Computed values

crystal & symmetry & method & result \\
\hline
Cs$_2$Na$_2$HfTe$_4$ & #21 & HSE06 & calculated E$_g$^dir 2.920 eV; hole conductivity effective mass (directional harmonic mean) 0.981 m_e \\
Cu$_3$VS$_3$Se & #160 & B3LYP & calculated E$_g$^dir 2.579 eV \\